Computed values

According to DFT-PBEsol, a Zn atom occupying a Pd lattice site (ZnPd) (site 1 of 3) in Pd4Ni2Ge2Si (Amm2) (site fraction 1/16) has a substitution energy of 0.89 eV.
At the MACE-MPA-0+D3(BJ) (machine-learned potential) level, a Si atom occupying a Sn lattice site (SiSn) (7-fold site) in Ru3Sn7 (Im-3m) (site fraction 1/28) shows a substitution energy of 0.20 eV.
At the DFT-PBEsol level, a Sb atom occupying a P lattice site (SbP) (site 2 of 3) in In6P5As (P-4m2) (site fraction 1/10) shows a substitution energy of 0.55 eV.
According to SOGGA, a Cu atom occupying a Ni lattice site (CuNi) in hexagonal Ni3In (site fraction 1/18) (remark: doubtful: it includes the strain energy of another functional's geometry) has a substitution energy of 0.00 eV.
At the PET-OMat-S (machine-learned potential) level, Ag substituting for Zn in CdHgZn2S4 (P-42m) (1 in 8) shows a substitution energy of 1.80 eV.
According to optB88-vdW, an Al atom occupying a Mg lattice site (AlMg) (site 4 of 5) in Mg12In3Ga (P4/mmm) (site fraction 1/48) (remark: doubtful: it includes the strain energy of another functional's geometry) has a substitution energy of 0.25 eV.
According to DFT-HSE06, a P atom occupying a N lattice site (PN) (next to 3 Mg and 3 Mo) in MgZnMo2N4 (P-3m1) (site fraction 1/16) has a substitution energy of 3.22 eV.
At the DFT-HSE06 level, a vanadium atom occupying a Cr lattice site in potassium dichromate(VI) (C2/c) (site fraction 1/8) shows a substitution energy of -1.30 eV.
According to DFT-HSE06, Al substituting for Ge in Zr2TiGeO8 (P2) (1 in 4) has a substitution energy of -1.19 eV.
According to rVV10, a Re atom occupying a Ta lattice site (ReTa) (site 2 of 2) in 6R-tantalum diselenide (R3m) (site fraction 1/8) has a substitution energy of 1.00 eV.
According to DFT-HSE06, Sb substituting for Nb (next to 1 C and 5 N) in Ti5Nb3C2N6 (Pm) (1 in 6) (remark: doubtful: it includes the strain energy of another functional's geometry) has a substitution energy of 6.88 eV.
According to r2SCAN+SOC, P substituting for Sb (site 3 of 4) in GaAl4AsSb4 (R3m) (1 in 28) (remark: doubtful: it includes the strain energy of another functional's geometry) has a substitution energy of -0.72 eV.